α-quartz SiO₂(0001) (bare, siloxane-bridged surface, no silanols), etch step (*O)2SiF2 + HF(g) → (*O)SiF3 + *OH (HF breaking the Si-O back bond; once the site has reacted with 2 HF), 1.44 nm² cell
functional: rev-vdW-DF2//r2SCAN+rVV10
remark: r2SCAN+rVV10 missed its lab check on barriers
reaction barrier measured from the adsorbed initial state: 0.79 eV
E_TS (relative to separated reactants): 0.56 eV
reverse activation barrier: 0.87 eV